DFT results

rutile HfO2 by DFT (LDA) (remark: doubtful: it includes the strain energy of another functional's geometry) -> relative energy E_rel (reference: P21/c structure) 75.82 meV per atom